Simulation summary

cubic Rb₄BiPa₃O₁₂ (Im3̄m) by DFT-HSE06 -> calculated E_gap 2.85 eV
rhombohedral NaBiTe₂ (R3̄m) by DFT-HSE06 -> calculated E_gap 1.59 eV
orthorhombic CaSn₃S₄ (Cmmm) by DFT-HSE06 -> calculated E_gap 0.00 eV
trigonal CoPdSb₂ (P3̄m1) by DFT-r2SCAN -> calculated E_gap 0.00 eV
hexagonal Sc₃NiGa₃Ge₂ (P6̄2m) by DFT-r2SCAN -> calculated E_gap 0.00 eV
monoclinic LiTlP₂O₇ (P2₁) by DFT-HSE06 -> calculated E_gap 4.26 eV
Sr2SnTe3 (Immm) by r2SCAN+rVV10 -> calculated E_gap 1.36 eV
rhombohedral Mn₂CrTiTe₆ (R3) by DFT-HSE06 -> calculated E_gap 0.00 eV
triclinic MgGe₄V₈O₁₆F₈ (P1) by DFT-HSE06 -> calculated E_gap 1.61 eV
monoclinic SrCa₆La (C2/m) by DFT-r2SCAN -> calculated E_gap 0.00 eV
monoclinic Y₂CoP (P2₁/m) by DFT-r2SCAN -> calculated E_gap 0.00 eV
hexagonal Ni₄PtSn (P6/mmm) by DFT-r2SCAN -> calculated E_gap 0.00 eV